Calculated properties

According to HSE, Sn4SeBr6 [No. 8] has a computed E_g^dir of 2.48 eV.